Relaxed structures from a DFT study of Ni on Ge's site in Ge (Fd-3m)

They can include metastable forms and reference structures, such as a clean host or a free molecule. Learned potentials proposed many of the starting structures, and made any amorphous part.

A periodic cell (Ge255Ni, charge -1, net moment 1 μB), relaxed in r2SCAN:
256
Lattice="-11.3521 11.3521 11.3521 11.3521 -11.3521 11.3521 11.3521 11.3521 -11.3521" pbc="T T T"
Ge 8.514 8.512 -8.511
Ge 7.096 7.097 -7.09
Ge 9.932 9.933 -7.091
Ge 7.102 12.78 -7.094
Ge 11.351 8.509 -5.676
Ge 8.513 11.353 -5.672
Ge 5.724 14.239 -5.68
Ge 9.933 7.09 -4.254
Ge 15.605 7.09 -4.258
Ge 7.088 9.937 -4.256
Ge 4.324 12.839 -4.266
Ge 4.247 7.104 -4.246
Ge 8.518 2.833 -2.833
Ge 14.184 2.83 -2.831
Ge 5.676 5.675 -2.843
Ge 11.351 5.669 -2.833
Ge 17.02 5.668 -2.835
Ge 8.511 8.515 -2.842
Ge 14.189 8.511 -2.837
Ge 5.677 11.368 -2.836
Ge 2.853 14.192 -2.836
Ge 4.206 9.913 -1.501
Ge 1.42 1.419 -1.421
Ge 7.102 1.416 -1.408
Ge 12.77 1.414 -1.404
Ge 18.44 1.414 -1.413
Ge 9.935 4.248 -1.408
Ge 4.257 4.259 -1.423
Ge 15.603 4.251 -1.413
Ge 7.092 7.094 -1.423
Ge 12.77 7.09 -1.414
Ge 9.932 9.931 -1.421
Ge 7.103 12.773 -1.418
Ge 4.258 15.618 -1.418
Ge 2.837 0 0
Ge 8.523 -0.001 0.023
Ge 14.184 -0.005 0.023
Ge 19.858 -0.002 0.01
Ge 5.675 2.839 0
Ge 11.352 2.827 0.022
Ge 17.023 2.834 0.01
Ge 2.826 5.702 -0.042
Ge 8.512 5.676 0
Ge 14.187 5.669 0.01
Ge 5.65 8.525 -0.041
Ge 11.351 8.514 0
Ge 2.833 11.349 -0.049
Ge 8.516 11.352 -0.001
Ge 5.676 14.191 -0.004
Ge 2.837 17.032 -0.001
Ge -0.001 19.866 0
Ge 1.418 -1.419 1.42
Ge 7.103 -1.422 1.438
Ge 18.437 -1.416 1.438
Ge -1.417 1.418 1.421
Ge 4.255 1.42 1.419
Ge 15.607 1.418 1.438
Ge 12.773 4.248 1.438
Ge 1.42 4.273 1.397
Ge 7.095 4.256 1.42
Ge 4.25 7.101 1.393
Ge 9.931 7.095 1.418
Ge 1.418 9.933 1.383
Ge 7.079 9.931 1.397
Ge 4.246 12.761 1.394
Ge 9.933 12.768 1.421
Ge 1.415 15.594 1.397
Ge 7.092 15.608 1.42
Ge -1.42 18.446 1.418
Ge 4.253 18.449 1.421
Ge 12.77 -1.419 1.456
Ge 9.948 1.402 1.46
Ge 2.836 -2.837 2.841
Ge -0.001 -0.001 2.841
Ge 5.674 0.002 2.841
Ge -2.832 2.841 2.836
Ge 2.835 2.849 2.827
Ge 8.514 2.837 2.847
Ge 0.002 5.684 2.823
Ge 5.669 5.682 2.825
Ge 11.349 5.677 2.841
Ge 2.832 8.519 2.817
Ge 8.502 8.516 2.827
Ge 0.004 11.347 2.817
Ge 5.667 11.349 2.823
Ge 2.834 14.182 2.823
Ge 8.51 14.183 2.836
Ge 0 17.018 2.827
Ge 5.668 17.025 2.836
Ge 8.527 -2.837 2.87
Ge 14.173 -2.823 2.907
Ge 11.366 -0.016 2.907
Ge 17.012 -0.002 2.87
Ge 14.187 2.823 2.87
Ge 1.42 7.101 4.246
Ge -1.414 9.936 4.246
Ge 4.25 9.93 4.246
Ge 1.415 12.765 4.246
Ge 12.728 -4.222 4.334
Ge 9.966 -1.461 4.333
Ge 4.256 -1.419 4.261
Ge 15.573 -1.378 4.334
Ge 1.418 1.426 4.252
Ge 7.092 1.417 4.263
Ge 12.811 1.384 4.334
Ge -1.413 4.267 4.251
Ge 4.254 4.263 4.251
Ge 9.934 4.259 4.262
Ge 15.617 4.265 4.258
Ge -4.248 7.103 4.251
Ge 7.088 7.097 4.251
Ge 12.77 7.095 4.261
Ge 9.925 9.933 4.253
Ge -4.252 12.769 4.251
Ge 7.084 12.764 4.251
Ge -1.418 15.603 4.251
Ge 4.248 15.599 4.251
Ge 1.417 18.44 4.253
Ge 14.191 -5.67 5.678
Ge 5.675 -2.839 5.68
Ge 17.021 -2.841 5.678
Ge 2.837 0.005 5.676
Ge 8.519 0.002 5.678
Ge 0.001 2.845 5.675
Ge 5.672 2.843 5.674
Ge 11.348 2.832 5.678
Ge -2.815 5.7 5.674
Ge 2.835 5.682 5.672
Ge 8.508 5.679 5.674
Ge 14.19 5.676 5.68
Ge -5.671 8.517 5.675
Ge 0.006 8.522 5.67
Ge 5.669 8.516 5.672
Ge 11.346 8.514 5.676
Ge 2.829 11.344 5.67
Ge 8.506 11.35 5.675
Ge -2.833 11.35 5.672
Ge -5.672 14.187 5.674
Ge 0.001 14.184 5.672
Ge 5.651 14.166 5.674
Ge -2.836 17.023 5.674
Ge 2.834 17.022 5.675
Ge 11.349 -2.839 5.887
Ge 14.19 0.001 5.889
Ni 12.77 -1.419 6.945
Ge 12.767 -7.089 7.096
Ge 9.864 -4.325 7.085
Ge 1.418 -1.419 7.095
Ge 7.1 -1.422 7.096
Ge -1.418 1.424 7.094
Ge 4.255 1.424 7.098
Ge 9.941 1.41 7.106
Ge -4.225 4.291 7.097
Ge 1.419 4.264 7.097
Ge 7.09 4.261 7.096
Ge 12.773 4.251 7.097
Ge -7.092 7.098 7.094
Ge -1.404 7.111 7.098
Ge 4.252 7.099 7.096
Ge 9.927 7.096 7.098
Ge -4.252 9.934 7.097
Ge 1.418 9.933 7.097
Ge 7.087 9.932 7.097
Ge -7.091 12.77 7.098
Ge -1.416 12.767 7.096
Ge 4.24 12.755 7.097
Ge 9.927 12.769 7.094
Ge -4.254 15.605 7.096
Ge 1.417 15.602 7.097
Ge 7.06 15.575 7.097
Ge 14.079 -2.726 8.313
Ge 11.463 -0.11 8.313
Ge 11.335 -5.677 8.516
Ge 8.512 -2.854 8.516
Ge -0.001 0.003 8.515
Ge 5.677 -0.001 8.51
Ge -2.832 2.846 8.517
Ge 2.836 2.845 8.519
Ge 8.512 2.839 8.509
Ge -5.669 5.683 8.517
Ge 0.004 5.684 8.521
Ge 5.67 5.681 8.519
Ge 11.352 5.674 8.51
Ge -8.513 8.514 8.515
Ge -2.832 8.519 8.521
Ge 2.835 8.516 8.522
Ge 8.506 8.515 8.519
Ge 5.667 11.347 8.521
Ge -5.67 11.352 8.519
Ge 0.001 11.35 8.522
Ge 11.348 11.352 8.515
Ge 8.505 14.183 8.517
Ge 12.79 -4.207 9.85
Ge 9.982 -1.399 9.85
Ge 9.93 -7.103 9.934
Ge 7.086 -4.259 9.934
Ge 4.256 -1.417 9.931
Ge 1.418 1.424 9.938
Ge 7.096 1.42 9.929
Ge 12.75 1.369 9.85
Ge -1.415 4.263 9.939
Ge 4.253 4.266 9.945
Ge 9.931 4.255 9.929
Ge -4.253 7.1 9.939
Ge 1.418 7.1 9.948
Ge 7.085 7.098 9.945
Ge 12.768 7.095 9.931
Ge -7.092 9.933 9.937
Ge -1.415 9.933 9.948
Ge 4.251 9.933 9.948
Ge 9.927 9.933 9.938
Ge 8.512 -5.677 11.348
Ge 11.355 -2.834 11.303
Ge 8.539 -0.011 11.31
Ge 11.362 2.813 11.311
Ge 11.351 -8.517 11.351
Ge 5.672 -2.838 11.351
Ge 2.837 0 11.352
Ge 0 2.845 11.362
Ge 5.675 2.838 11.352
Ge -2.836 5.68 11.362
Ge 2.836 5.687 11.375
Ge 8.513 5.675 11.352
Ge -5.671 8.516 11.362
Ge 0.003 8.519 11.375
Ge 5.664 8.515 11.375
Ge 9.942 -4.247 12.746
Ge 7.11 -1.417 12.749
Ge 9.938 1.413 12.745
Ge 7.095 -7.093 12.772
Ge 4.255 -4.254 12.773
Ge 1.418 -1.419 12.772
Ge 4.257 1.419 12.771
Ge 1.415 4.266 12.79
Ge 7.093 4.258 12.772
Ge -1.419 7.096 12.79
Ge 4.239 7.112 12.812
Ge 5.678 -5.669 14.189
Ge 2.836 -2.837 14.193
Ge 8.521 -2.835 14.175
Ge 0 -0.001 14.193
Ge 5.685 -0.002 14.179
Ge 2.839 2.837 14.193
Ge 8.519 2.832 14.177
Ge 0 5.69 14.222
Ge 5.674 5.677 14.199
Ge 4.263 -1.419 15.605
Ge 1.418 1.419 15.613
Ge -1.429 4.249 15.61
Ge 4.254 4.255 15.615
Ge -4.267 7.086 15.61
Ge 2.842 0 17.028
Ge -0.002 2.838 17.032
Ge -2.889 5.627 17.024
Ge 1.418 -1.419 18.447
Ge 2.836 2.84 19.862

A periodic cell (Ge255Ni, charge -2, net moment 2 μB), relaxed in r2SCAN:
256
Lattice="-11.3521 11.3521 11.3521 11.3521 -11.3521 11.3521 11.3521 11.3521 -11.3521" pbc="T T T"
Ge 8.511 8.524 -8.511
Ge 11.298 11.398 -8.541
Ge 8.48 14.161 -8.48
Ge 7.096 7.098 -7.097
Ge 12.772 7.11 -7.101
Ge 9.939 9.943 -7.099
Ge 7.063 12.773 -7.063
Ge 8.514 5.677 -5.676
Ge 14.189 5.684 -5.681
Ge 5.673 8.512 -5.673
Ge 11.346 8.518 -5.676
Ge 8.507 11.349 -5.675
Ge 5.652 14.187 -5.652
Ge 7.095 4.259 -4.26
Ge 12.773 4.259 -4.259
Ge 4.255 7.092 -4.255
Ge 9.934 7.095 -4.255
Ge 7.094 9.932 -4.253
Ge 4.239 12.771 -4.239
Ge 8.511 2.836 -2.838
Ge 14.194 2.841 -2.839
Ge 5.672 5.671 -2.833
Ge 11.351 5.674 -2.836
Ge 2.829 8.502 -2.829
Ge 8.512 8.513 -2.834
Ge 5.67 11.349 -2.833
Ge 2.825 14.191 -2.825
Ge 8.513 14.188 -2.841
Ge 7.086 1.422 -1.418
Ge 12.773 1.42 -1.421
Ge 18.473 1.42 -1.414
Ge 1.394 1.568 -1.394
Ge 4.238 4.258 -1.428
Ge 9.93 4.255 -1.417
Ge 15.619 4.253 -1.416
Ge 1.421 7.062 -1.421
Ge 7.092 7.094 -1.419
Ge 12.773 7.094 -1.419
Ge 4.253 9.925 -1.418
Ge 9.934 9.935 -1.42
Ge 1.412 12.767 -1.413
Ge 7.093 12.772 -1.419
Ge 4.252 15.614 -1.415
Ge 1.415 18.465 -1.415
Ge 8.509 0.002 0
Ge 14.194 0.002 0.001
Ni 0 2.699 0
Ge 5.658 2.839 -0.003
Ge 11.352 2.836 0
Ge 17.045 2.839 0.004
Ge 2.794 5.623 0.029
Ge 8.509 5.674 0.003
Ge 14.194 5.674 -0.003
Ge -0.001 8.485 0
Ge 5.668 8.505 0.005
Ge 11.352 8.514 0
Ge 2.834 11.344 0.004
Ge 8.512 11.352 0.001
Ge -0.001 14.191 0
Ge 5.673 14.191 0.002
Ge 2.834 17.039 0
Ge -0.001 19.896 0
Ge 19.892 0.046 0.053
Ge 1.273 4.116 1.274
Ge 1.407 -1.364 1.408
Ge 7.09 -1.417 1.421
Ge 12.772 -1.417 1.418
Ge 18.451 -1.409 1.413
Ge 4.23 1.42 1.414
Ge 9.93 1.42 1.421
Ge 15.617 1.422 1.418
Ge -1.395 1.568 1.395
Ge 7.084 4.253 1.416
Ge 12.773 4.255 1.418
Ge -1.422 7.062 1.422
Ge 4.239 7.072 1.404
Ge 9.931 7.094 1.419
Ge 1.415 9.916 1.415
Ge 7.091 9.93 1.418
Ge -1.413 12.767 1.413
Ge 4.254 12.768 1.419
Ge 1.418 15.615 1.419
Ge -1.416 18.465 1.416
Ge 2.821 -2.807 2.822
Ge 8.511 -2.837 2.839
Ge 14.186 -2.84 2.839
Ge 5.665 0.01 2.829
Ge 11.35 0 2.84
Ge 17.027 -0.003 2.845
Ge 8.509 2.841 2.839
Ge 14.193 2.836 2.838
Ge 2.79 2.868 2.791
Ge 0.029 5.623 2.794
Ge 5.666 5.674 2.837
Ge 11.352 5.674 2.836
Ge -2.83 8.502 2.83
Ge 2.836 8.497 2.836
Ge 8.513 8.515 2.841
Ge 0.003 11.344 2.835
Ge 5.675 11.35 2.841
Ge -2.826 14.191 2.826
Ge 2.838 14.192 2.838
Ge -0.001 17.039 2.835
Ge 1.413 1.42 4.231
Ge 4.237 4.244 4.238
Ge -1.429 4.258 4.239
Ge 1.404 7.072 4.24
Ge -4.24 12.771 4.239
Ge 7.097 -4.259 4.262
Ge 12.771 -4.258 4.259
Ge 4.253 -1.413 4.254
Ge 9.934 -1.422 4.261
Ge 15.605 -1.42 4.258
Ge 7.09 1.417 4.256
Ge 12.771 1.42 4.259
Ge 9.93 4.259 4.259
Ge 15.608 4.259 4.26
Ge -4.256 7.092 4.256
Ge 7.09 7.093 4.255
Ge 12.769 7.095 4.256
Ge -1.418 9.925 4.254
Ge 4.253 9.925 4.253
Ge 9.931 9.935 4.262
Ge 1.419 12.768 4.255
Ge 7.095 12.769 4.262
Ge -1.416 15.614 4.253
Ge 4.259 15.61 4.26
Ge 8.514 -5.678 5.686
Ge 14.185 -5.681 5.68
Ge 5.673 -2.835 5.673
Ge 11.346 -2.847 5.684
Ge 2.828 0.01 5.665
Ge 8.511 -0.002 5.677
Ge 14.184 -0.003 5.682
Ge -0.004 2.839 5.658
Ge 5.668 2.842 5.669
Ge 11.35 2.839 5.679
Ge -2.834 5.671 5.673
Ge 2.837 5.674 5.666
Ge 8.514 5.684 5.681
Ge 14.189 5.677 5.676
Ge -5.674 8.512 5.673
Ge 0.005 8.505 5.669
Ge 5.678 8.517 5.679
Ge 11.357 8.518 5.676
Ge -2.833 11.349 5.671
Ge 2.84 11.35 5.676
Ge 8.523 11.362 5.687
Ge -5.653 14.187 5.652
Ge 0.001 14.191 5.674
Ge 5.683 14.194 5.684
Ge 7.114 -7.108 7.115
Ge 12.78 -7.094 7.113
Ge 4.261 -4.259 7.097
Ge 9.947 -4.28 7.113
Ge 1.42 -1.417 7.091
Ge 7.098 -1.427 7.099
Ge 12.769 -1.427 7.099
Ge -1.419 1.422 7.087
Ge 4.256 1.417 7.09
Ge 9.932 1.416 7.098
Ge -4.26 4.259 7.095
Ge 1.416 4.253 7.085
Ge 7.092 4.258 7.092
Ge 12.767 4.262 7.099
Ge -7.097 7.098 7.097
Ge -1.42 7.094 7.093
Ge 4.254 7.093 7.091
Ge 9.931 7.11 7.101
Ge -4.254 9.932 7.094
Ge 1.417 9.93 7.092
Ge 7.098 9.939 7.098
Ge -7.064 12.773 7.063
Ge -1.42 12.772 7.094
Ge 4.261 12.769 7.096
Ge 5.685 -5.678 8.515
Ge 8.515 -2.855 8.516
Ge 2.838 -2.837 8.512
Ge -0.001 0.002 8.51
Ge 5.676 -0.002 8.512
Ge 11.348 -0.008 8.518
Ge 2.839 2.841 8.509
Ge 8.513 2.84 8.514
Ge -5.677 5.677 8.515
Ge 0.002 5.674 8.51
Ge 5.68 5.684 8.515
Ge 11.352 5.687 8.517
Ge -8.512 8.524 8.512
Ge -2.835 8.513 8.513
Ge 2.84 8.515 8.513
Ge 8.53 8.545 8.53
Ge -5.676 11.349 8.507
Ge 0.001 11.352 8.513
Ge 5.686 11.362 8.524
Ge -8.481 14.161 8.48
Ge 8.561 -8.484 8.562
Ge 11.322 -5.729 8.558
Ge 7.112 -4.28 9.948
Ge 4.26 -1.422 9.935
Ge 9.936 -1.436 9.937
Ge 1.42 1.42 9.931
Ge 7.097 1.416 9.933
Ge -1.418 4.255 9.931
Ge 4.259 4.259 9.931
Ge 9.933 4.263 9.933
Ge -4.256 7.095 9.935
Ge 1.418 7.094 9.931
Ge 7.101 7.11 9.931
Ge -7.1 9.943 9.939
Ge -1.421 9.935 9.934
Ge 4.261 9.935 9.931
Ge 9.944 9.989 9.944
Ge 10.078 -7.236 10.079
Ge 8.557 -5.729 11.323
Ge 5.683 -2.847 11.347
Ge 8.517 -0.008 11.349
Ge -5.676 8.518 11.347
Ge -8.541 11.398 11.299
Ge 2.839 0 11.351
Ge -0.001 2.836 11.352
Ge 5.678 2.839 11.351
Ge -2.837 5.674 11.352
Ge 2.836 5.674 11.353
Ge 8.517 5.687 11.352
Ge -0.001 8.514 11.352
Ge 5.675 8.518 11.357
Ge 7.112 -7.094 12.781
Ge 4.259 -4.258 12.772
Ge 1.417 -1.417 12.773
Ge 7.098 -1.427 12.77
Ge -1.422 1.42 12.774
Ge 4.258 1.42 12.771
Ge -4.26 4.259 12.774
Ge 1.417 4.255 12.774
Ge 7.099 4.262 12.768
Ge -7.102 7.11 12.773
Ge -1.419 7.094 12.773
Ge 4.255 7.095 12.769
Ge 5.679 -5.681 14.186
Ge 2.839 -2.84 14.187
Ge 0 0.002 14.195
Ge 5.681 -0.003 14.185
Ge -2.84 2.841 14.195
Ge 2.838 2.836 14.193
Ge -5.682 5.684 14.19
Ge -0.003 5.674 14.195
Ge 5.676 5.677 14.189
Ge 4.257 -1.42 15.606
Ge 1.418 1.422 15.618
Ge -1.417 4.253 15.619
Ge 4.259 4.259 15.609
Ge 2.844 -0.003 17.027
Ge 0.003 2.839 17.046
Ge 1.412 -1.409 18.452
Ge -1.414 1.42 18.474
Ge 0.053 0.046 19.893
